Calculated properties

Formula  Symmetry  Case  experiment  Method  Remark  Result
Nb3Ru  No. 123  -  -  phonons alone in r²SCAN, at 300 K  -  mean free path of electrons at 300 K in r2SCAN 13.1 nm
cubic perovskite SrGeO3  -  -  -  hybrid DFT (HSE06)  -  net magnetic moment 0.0 μB/atom
CsBiRe2O9  No. 2  -  -  DFT (r2SCAN)  -  electronic permittivity 3.15; lowest optical vibration at Γ 28 cm⁻¹; highest vibration at Γ, with the longitudinal shift 1006 cm⁻¹
LaLuHg2  No. 123  -  -  DFT-PBE  -  formation energy -0.5 eV/atom
Na9Ga25N25  No. 156  wavelength: 1064, thickness: 10  -  PBEsol, for the best-conducting or the mean polarisation  -  energy of the lowest plasmon for the best-conducting or the mean polarisation 1.54 eV
Cs2KAlP2  No. 72  -  -  r²SCAN+rVV10  -  density 3.47 g/cm³; cohesive energy 2.89 eV/atom
NaAlSiS4  No. 82  -  -  DFT (r2SCAN)  -  electronic permittivity 4.14; lowest optical vibration at Γ 95 cm⁻¹; highest vibration at Γ, with the longitudinal shift 570 cm⁻¹; mean frequency of the polar vibrations 166 cm⁻¹
cubic antiperovskite K3OCl  -  -  -  hybrid DFT (HSE06)  -  calculated least direct gap 2.22 eV; density 2.03 g/cm³; energy above competing phases 20 meV/atom
half-Heusler TiIrAs  F-43m  -  -  r²SCAN, of the electrons alone, at long wavelengths  -  refractive index 4.115; birefringence 0.000
Ra2BaI3F3  No. 129  -  -  DFT (r2SCAN)  without LO-TO splitting  highest zone-center phonon frequency 291 cm-1
Li2CuVS4  P-42m  -  -  DD-r²SCANH with spin-orbit coupling  -  excess of the least direct gap over the band gap by DD-r2SCANH 0.30 eV
CdGa2Te4  No. 121  -  -  hybrid DFT (HSE06)  -  calculated band gap 1.2 eV
BeTe  No. 216  -  density 5.09 g/cm³, cohesive energy 661 kJ/mol (heats of formation)  DFT (r2SCAN)  -  density 5.01 g/cm³; energy above competing phases -465 meV/atom; cohesive energy 3.50 eV/atom
GaAsP2O8  No. 15  -  -  G0W0 with spin-orbit coupling  -  calculated band gap 7.3 eV
TiPdGe  No. 189  -  -  DFT (r2SCAN)  -  net magnetic moment 0.0 μB/atom
Zr2B2C  R-3m  -  -  DFT-PBE  -  formation energy -0.9 eV/atom